Calculated properties

Calculations on the reaction Ru(dmpd)2* → Ru(CH3C(CH)CHC(CH2)CH3)(dmpd)* + H* on Ru(0001) precovered with 5.0 H per nm² (1.59 nm² cell, dmpd: 2,4-dimethylpentadienyl) with harmonic transition-state theory on RPBE//rev-vdW-DF2 (remark: the search may have missed a lower arrangement of the layer; the barrier may be too low, as DFT didn't follow the whole path; any barrier to entering the layer is left out; no saddle, as the path falls straight to the products; may be too fast, as any rise to the separated fragments isn't counted) yield a log10 of the reactive sticking coefficient at 300 °C, neglecting site blocking by the layer of -19.0.
Calculations on the dissociation of adsorbed O2 into 2 O adatoms on Rh(111) at an acetylacetonate coverage of 1.9 nm⁻² (1.57 nm² cell, acac: acetylacetonate) with harmonic transition-state theory on rev-vdW-DF2 (remark: this method missed its lab check on clean surfaces' barriers; any barrier to entering the layer is left out) yield a log10 of the reactive sticking coefficient at 300 °C, neglecting site blocking by the layer of 0.0.
Calculations on HCOOH(a) → HCO(a) + OH(a) on fluorine-precovered molybdenum (110) at 7.1 F nm⁻² (periodic surface cell of 1.12 square nanometres) with harmonic transition-state theory on rev-vdW-DF2 (remark: this method missed its lab check on clean surfaces' barriers; the barrier may be too high, as the path starts above the reactants' lowest state; the layer rearranges into a higher form than its reference, and a lower one may exist; any barrier to entering the layer is left out) yield a log10 of the reactive sticking coefficient at 300 °C, neglecting site blocking by the layer of 0.0.